{"formula": "Mo2PdSi3", "sg": "Amm2", "xc": "r²SCAN", "minimum optical phonon frequency ω_min at the Γ point (imaginary modes negative) [1/cm]": 30.15}
{"formula": "Mg2Be3S2Se3", "sg": "R3m", "xc": "r²SCAN", "minimum optical phonon frequency ω_min at the Γ point (imaginary modes negative) [1/cm]": 47.50, "ε∞ (isotropic average)": 4.811, "orientationally averaged refractive index in the long-wavelength limit": 2.193, "optical birefringence (extraordinary minus ordinary)": -0.018}
{"formula": "La2PtPdP2", "sg": "P-6m2", "xc": "PBEsol", "minimum optical phonon frequency ω_min at the Γ point (imaginary modes negative) [1/cm]": 43.85, "basal-plane resistivity due to electron-phonon scattering at 300 K [μΩ-cm]": 37.29, "c-axis ρe-ph at 300 K [μΩ-cm]": 163.5, "electron-phonon coupling strength λ": 0.237, "conduction-electron mean free path at 300 K [nm]": 7.927}
{"formula": "FeNi2Te4", "sg": "C2/m", "case": "+2% biaxial strain in the (001) plane", "xc": "r²SCAN", "minimum optical phonon frequency ω_min at the Γ point (imaginary modes negative) [1/cm]": 53.28}
{"formula": "thallium arsenic selenide", "sg": "R3m", "case": "external pressure of 0.5 GPa", "xc": "r²SCAN", "minimum optical phonon frequency ω_min at the Γ point (imaginary modes negative) [1/cm]": 18.82}
{"formula": "Ga2Al2P3Sb", "sg": "R3m", "case": "shear strain of +6.75% between the [0001] and [1-100] directions", "xc": "GFN1-xTB (tight binding)", "minimum optical phonon frequency ω_min at the Γ point (imaginary modes negative) [1/cm]": 25.50}
{"formula": "InAl4Sb5", "sg": "Imm2", "case": "+1.5% biaxial strain in the (001) plane", "xc": "r²SCAN", "minimum optical phonon frequency ω_min at the Γ point (imaginary modes negative) [1/cm]": 46.90, "ε∞ (isotropic average)": 11.08, "orientationally averaged refractive index in the long-wavelength limit": 3.328}
{"formula": "InAl3As2Sb2", "sg": "R3m", "case": "+1.5% equibiaxial strain in (0001)", "xc": "r²SCAN", "minimum optical phonon frequency ω_min at the Γ point (imaginary modes negative) [1/cm]": 42.78}